1. pre-reactive complex for gas-phase ligand exchange between TaH₃I₂ and BH₃ to form TaH₄I and BH₂I, spin singlet: ωB97X-D3(BJ) B–I distance (bond formed in the reaction) 4.09 Å, B–I Mayer BO (bond made in the reaction) 0.00
2. (0001) surface of ruthenium carrying 1.0 I per nm² on the terrace, etch step *RuI + *I → RuI2(g) (the Ru is an adatom, and takes I from the terrace), periodic surface cell, 1.01 nm² in area: RPBE//r2SCAN+rVV10 (remark: not checked against measurements; its electronic state is in doubt; the initial surface has a lower form; the open-shell product is less sure) max_(i<j) (E_j − E_i) along the reaction path, including desorption 4.21 eV
3. β-Si₃N₄(0001) (6.0 NH₂/nm², 6.0 NH/nm²), O atom (in a molecule with no bond to the surface; bonded to C; accepting an H bond from N, accepting an H bond from O) of intact adsorbed 2,2,6,6-tetramethyl-3,5-heptanedione (enol), areal coverage of 0.67 per square nanometer: r2SCAN on r2SCAN+rVV10 geometries (remark: less sure, as electrons probably drifted into a level that the hole pulls down) net Bader charge of the core-ionized oxygen atom, core-hole charge included -0.71 e, screening electrons gained by the adsorbate with the core hole (Bader count, which overstates charge transfer) 0.08
4. hydroxylated monoclinic HfO₂(1̄11) surface (2.3 terminal OH/nm², 2.3 bridging OH/nm²), O atom (in COS; bonded to C, and to Hf of the surface; accepting an H bond from O) of reacted COS (turned into CHO2S (with OH from the slab, on Hf)), areal coverage of 0.76 per square nanometer: PBEsol ΔSCF on r2SCAN+rVV10 geometries (remark: its lab check passed, but had no case like this; other products may be lower) O 1s BE (vs. E_vac of the adsorbate-free surface, one-point calibration to experiment) 537.52 eV, O 1s chemical shift referenced to the substrate's own O 1s line 2.17 eV
5. otherwise H-passivated Si(001)-(2×1) surface, band of the symmetric C-H stretch of CH3 bonded to Si (one mode per cell) at the reacting site after the step SiH3CH3(g) → SiH3* + CH3* (at the two atoms of one dimer (bare Si and bare Si)), computational cell 2.4 nm² in area: GGA-PBEsol (remark: the product may have lower forms) average bond length for the stretching mode 1.102 Å
6. diamond-cubic Ge, In–vacancy pair (V(Ge)–In(Ge)), at the measured lattice, charge -1, atom: In with 6 Ge at 2.83 to 2.88 Å, part of the defect: r2SCAN ΔSCF (remark: such values missed their lab check, which had only other elements; the ground state's spin is unsure; one k-point can split like atoms by about 0.3 eV) In 3d initial-state CLS vs. In_Ge (q = -1) 0.45 eV
7. pristine monoclinic ZrO₂(1̄11), Si atom (bonded to 3 Cl and Si) of intact adsorbed Si2Cl6, areal coverage of 0.75 per square nanometer: r2SCAN on r2SCAN+rVV10 geometries (remark: at best metastable, as a reacted form is lower) Bader atomic charge q(Si) in the electronic ground state 1.86 e, net Bader charge of the core-ionized silicon atom, core-hole charge included 1.30 e, screening electrons gained by the adsorbate with the core hole (Bader count, which overstates charge transfer) 0.18
8. amorphous phase of ZnSnO₃, reaction Zn-O + H2O → Zn-OH + H-O of one molecule with one Zn-O bond, for cleavage of one typical 2.06 Å bond between the Zn under attack (bound to 4 O) and the departing O (bound to 3 Zn and 1 Sn, at 86°, 109° and 118° to that bond): PBE0-D3(BJ) on r2SCAN+rVV10 geometries (remark: not checked against measurements; a learned potential made the glass; other bonds change too; the search is unsure in glasses with a metal) initial-state energy (molecule next to the bond) referenced to the free gas and the bare glass 0.86 eV
9. HfZrO₄ (Pc), substitutional Sc impurity at the Hf site, polar orthorhombic phase, Hf and Zr in alternate (001) planes, charge +1, spin 1, about C1 symmetry, nucleus: Sc with 7 O at 2.08 to 2.25 Å, part of the defect, 2.15 Å from the atom with the most spin: PBEsol on HSE06 geometries (remark: transition-metal guests' couplings missed their lab check; a lower, rearranged state exists) isotropic ⁴⁵Sc hyperfine coupling constant A_iso -8.74 MHz, axial ⁴⁵Sc HFC parameter b (A_∥ = A_iso + 2b) 0.37 MHz
10. cubic Y₂O₃ (Ia3̄), vacancy–Zr complex (V(O)–Zr(Y)), q = 0, S = 1/2, 6-fold coordinated Y site with a mean O–Y distance of 2.28 Å, approximate C1 symmetry: DD-PBE0 on HSE06 geometries sum of O atomic spin populations 0.33 electrons, sum of Y atomic spin populations 0.48 electrons, sum of Zr atomic spin populations 0.19 electrons
11. La/N co-doped BaZrO₃ perovskite (1 La replacing Ba and 1 N replacing O per 8 f.u.), lowest-energy config. found, stress = 0, SG P1, pseudocubic a ≤ b ≤ c: GGA-PBEsol (remark: not checked against measurements; functionals disagree on whether it's polar; includes local shifts around the defects) mean Zr polar displacement along the a axis 0.012 Å, mean Zr polar displacement along the b axis 0.024 Å, c component of the average Zr polar displacement 0.001 Å
12. amorphous In-Ga-Zn oxide (In:Ga:Zn = 5:1:6), In atom (bonded to 6 O; 2.92 Å from the defect) at interstitial H (charge +1; as a hydroxyl; nearest metals Zn at 2.4 Å, Zn at 2.4 Å, In at 2.6 Å, Ga at 2.7 Å and In at 2.9 Å): r²SCAN (remark: not checked against measurements; a learned potential made the glass; without the cell's charged background, about 0.2 eV higher per unit of positive charge; with the core hole its sign may differ) initial-state ΔBE(In 1s) vs. the In mean in the defect-free film 0.31 eV, initial-state In 1s core-level shift (CLS) from the same atom's binding energy in the pristine structure 0.12 eV
13. amorphous gallium zinc oxide with an atomic Ga:Zn ratio of 1:1, O atom (neighbours Ga at 1.81 Å (which has 4 O), Zn at 1.89 Å (4 O), Ga at 1.90 Å (3 O); 2.96 Å from the defect) at an O vacancy (charge 0; the missing O was bonded to 1 Ga and 2 Zn; nearest metals Ga at 1.5 Å, Zn at 1.8 Å, Zn at 2.1 Å, Ga at 2.8 Å and Ga at 3.3 Å), smeared by 1 eV, energy axis anchored to the peak position measured for ZnO: r2SCAN with half a core hole (remark: not checked against measurements; a learned potential made the glass) O K-edge σ_abs at peak 1 of 3 1.34 Mb, X-ray absorption cross-section σ at the 2nd of 3 O K-edge peaks 0.77 Mb, O K-edge XANES intensity at the top of peak 3 of 3 (as a cross section) 0.55 Mb
14. N dangling bond + H, backed by two Si, near the interface of Si₃N₄ on polar Al₀.₂₅Ga₀.₇₅N faces, 3.4 Å into amorphous Si₃N₄ from interface 2 (N face, (0001̄), of Al₀.₂₅Ga₀.₇₅N): HISS (remark: one site in one model; a lower structure may be missing; a form with H as a separate proton is probably lower; not checked against measurements) energy required to remove the H atom to a free neutral atom at fixed defect charge 0 4.51 eV
15. the reaction SiCl4* → SiCl3* + Cl* on Si-terminated C54-TiSi2(111) precovered with 13.2 F per nm², 1.36 nm² cell: harmonic transition-state theory on rev-vdW-DF2 (remark: this method missed its lab check on clean surfaces' barriers; the surface itself rearranges; the layer rearranges into a lower form than its reference; the layer has a lower arrangement that the search missed; the barrier may be too high, as the path starts above the reactants' lowest state; counts from the reactant's rearranged layer; the top may be too high, as its layer is in a higher form than the reactant's; the search may have missed a lower arrangement of the layer; may include a further rebuilding of the surface; the layer is metastable; may be too fast, as any rise to the separated fragments isn't counted) log10(k_f/s⁻¹) at 200 °C -17.7, log10(k_f/s⁻¹) at 300 °C -12.5, log10(k_f/s⁻¹) at 400 °C -8.9
16. w-AlN, S–Mg complex (S(N)–Mg(Al)), charge +1, spin 1/2, about Cs symmetry, nucleus: Al with 4 N at 1.86 to 1.96 Å, 1.96 Å from the atom with the most spin: HSE (remark: the isotropic part lacks core polarization) isotropic ²⁷Al HFCC -26.0 MHz, axial part b of the aluminum-27 hyperfine interaction (A∥ = A_iso + 2b) 2.60 MHz
17. IrO₂ (P4₂/mnm), migration of the Ar interstitial, along [001], the fastest diffusion direction: r2SCAN+rVV10 + harmonic transition-state theory on rescaled r2SCAN geometries and vibrations (remark: not checked against measurements; the small cell strains the saddle, raising its energy; most of the impurity would be trapped at vacancies, so a measured diffusivity would be lower) log₁₀[D(100 °C)/(m² s⁻¹)] -9.8, log₁₀[D(400 °C)/(m² s⁻¹)] -8.4, log₁₀[D(800 °C)/(m² s⁻¹)] -7.8, effective activation energy of diffusivity, −k_B d(ln D)/d(1/T), at 400 °C 0.23 eV, log10 of the diffusion pre-exponential factor D_0 (m²/s) at 400 °C -6.7
18. calcium-doped Hf₀.₅Zr₀.₅O₂ in the polar Pca2_1 phase, Ca on 6.25% of cation sites with compensating V_O on 3.12% of O sites, biaxially strained (-2%) (111) film, single Hf₁₅Zr₁₅Ca₂O₆₂ SQS, coherent polarization reversal by exchange of the polar and nonpolar spacer layers: DFT-LDA (remark: the same calculation in r2SCAN+rVV10 missed its lab check; real films switch at far lower fields) ideal coercive field from the steepest point of the switching energy profile, forward 11.3 MV/cm, E_c,int from the path's maximum slope, backward direction 3.3 MV/cm
19. NbAl₃ (I4/mmm), vacancy-mediated Ru diffusion, begun from Ru on an Al site and an Al vacancy, lowest pair configuration with Ru relocated to an Nb site: r²SCAN (remark: not checked against measurements; activation energies built on it missed their lab check) barrier to migration parallel to the (001) plane 1.12 eV, upper bound on the migration barrier for three-dimensional diffusion 1.75 eV, peak energy of the highest impurity–vacancy exchange step, measured from the most strongly bound impurity–vacancy pair 1.12 eV
20. trigonal Te, Ag interstitial, growth conditions chosen to minimise the dopant's formation energy, Ag chemical potential -0.12 eV referenced to the element: r2SCAN+rVV10 with HSE06 band edges + a hydrogenic model with r2SCAN's band mass (remark: an unsure finite-size correction; a lower state may be missing; not checked against measurements) E_f(q = 0, E_F = E_VBM) 1.21 eV
21. beryllium-doped germanium (Fd-3m) with a substitutional dopant concentration of 3.4×10²⁰ cm⁻³ (0.781 at.%), neutral dopants arranged periodically, fixed undoped r2SCAN cell, without spin-orbit interaction, E_c evaluated at L: r²SCAN (remark: the same calculation in HSE06 missed its lab check; the band edge that is followed isn't the host's outermost in this method) theoretical band gap change of the undoped host at the same hole concentration in a jellium background 0.008 eV
22. CHNC(CH₃)NC on the Al/Ru-terminated (110) surface of RuAl: rev-vdW-DF2 q_ads (Bader) -1.36 e, work function change upon adsorption at one adsorbate per 1.01 nm² -0.52 eV, harmonic ν_max of the adsorbate 3062 cm⁻¹
23. C (Fd-3m), B on C's site next to Mg on C's site, charge +1, spin 1, about C3v symmetry, nucleus: B with 3 C at 1.53 Å and 1 Mg at 1.87 Å, part of the defect, 3.26 Å from the atom with the most spin: HSE (remark: in a test radical the isotropic part was over 25% off the all-electron value) principal ¹¹B hyperfine coupling constant of smallest magnitude -5.67 MHz, ¹¹B principal hyperfine component A_2 (intermediate in magnitude) -6.23 MHz, principal ¹¹B hyperfine coupling constant with the largest absolute value -6.23 MHz, core-polarization contribution to the ¹¹B isotropic hyperfine coupling constant -0.34 MHz
24. α-Al2O3 (R-3c), interstitial Au, in its lowest form at each charge: r²SCAN (remark: not checked against measurements) lowest eigenvalue of the elastic dipole tensor in charge state +1, with the Fermi level at the VBM (positive for lattice expansion) 29.5 eV, intermediate principal value of the elastic dipole tensor (positive = expansive) for charge state +1, Fermi level at the VBM 34.0 eV, most positive principal value of the elastic dipole tensor for charge state +1, Fermi level pinned at the VBM (positive for an expansive defect) 52.1 eV
25. ferroelectric Pca2_1 Hf₀.₅Zr₀.₅O₂(001) film sandwiched between O-terminated RuO₂(100) electrodes under short-circuit conditions, 8 cation planes thick, ordered alloy, rutile RuO2 strained to fit the film, abrupt single-domain model, polarization counted from cubic fluorite, with 1/2 O removed and 1/2 N added for each outermost cation at its top interface, polarized toward the top interface: RPBE on r2SCAN+rVV10 geometries (remark: the same calculation in HSE06 missed its lab check; an electrode reconstructed; the film became distorted at an interface) n-type SBH (polarization away from the interface) 3.41 eV, Schottky barrier for electrons Φ_Bn (P toward the contact) 1.73 eV, hole Schottky barrier height with polarization pointing away from the interface 0.74 eV, hole barrier height for polarization directed toward the interface 2.42 eV
26. H₂ adsorbed on Si-terminated PtSi(011) (b < a < c) precovered with 15.8 Si nm⁻², slab area 1.58 × 10⁻¹⁴ cm² per cell: optB88-vdW//rev-vdW-DF2 (remark: the same calculation in rev-vdW-DF2 missed its lab check on clean surfaces; an adsorbed state may be short-lived; the search may have missed a lower arrangement of the layer) shift in adsorption energy vs. the clean surface (positive if weaker) -0.01 eV
27. gas-phase dissociation HNsBu2 → NsBu2 + H, parent molecule: di-sec-butylamine: CCSD(T)//ωB97X-D3(BJ) (remark: not checked against measurements) bond dissociation energy (BDE) at 0 K 3.92 eV
28. W (Im-3m), randomly placed Ge atoms on W sites, 3.0 per 100 lattice sites: GGA-PBEsol atomic RMSD from ideal lattice sites 0.01 Å, largest eigenvalue of the strain tensor relative to the volume-matched perfect crystal, in any cell, accurate to within 2 points 0.1 %
29. TiSi (Pnma), substitutional Co impurity at the Ti site, rich limits from the elemental reference phases or the onset of spontaneous vacancy formation, neglecting secondary compound phases: RPBE on r2SCAN geometries (remark: not checked against measurements) defect formation energy of dissolved Co, Ti-rich chemical potentials, bulk Co reference 2.23 eV, defect formation energy of dissolved Co, Si-rich chemical potentials, bulk Co reference 0.75 eV
30. amorphous gallium zinc oxide with an atomic Ga:Zn ratio of 1:5, Zn atom (neighbours O at 1.96, 1.96 and 2.05 Å; H at 1.68 Å; nearest metal Zn at 2.61 Å; 1.68 Å from the defect) at an O vacancy holding one H (charge -1; as H on metal; the missing O was bonded to 4 Zn; nearest metals Zn at 1.6 Å, Zn at 1.7 Å, Zn at 1.7 Å, Zn at 2.2 Å and Zn at 3.5 Å): r²SCAN (remark: not checked against measurements; a learned potential made the glass; metals trap two of the electrons, and in HSE06 such forms are almost never as stable as charge +1; without the cell's charged background, about 0.2 eV higher per unit of positive charge; with the core hole its sign may differ) initial-state ΔBE(Zn 1s) vs. the Zn mean in the defect-free film 0.68 eV, initial-state Zn 1s core-level shift (CLS) from the same atom's binding energy in the pristine structure 0.51 eV
31. TiC (Fm3̄m), vacancy-mediated Sn diffusion, occupying the C lattice site, associated with a missing C atom: r²SCAN (remark: not checked against measurements; activation energies built on it missed their lab check) migration energy for three-dimensional diffusion 2.87 eV, peak energy of the highest impurity–vacancy exchange step, measured from the most strongly bound impurity–vacancy pair 1.48 eV
32. wurtzite BeO (P6₃mc), substitutional Ce impurity at the Be site: r2SCAN with HSE06 band edges (remark: less sure for a partly filled d or f shell; a charge may not be stable; the host's gap may be too narrow; not checked against measurements) E(-/2-) - E_VBM 8.84 eV, E_CBM - E(-/2-) 0.72 eV, E(2-/3-) - E_VBM 9.01 eV, E_CBM - E(2-/3-) 0.56 eV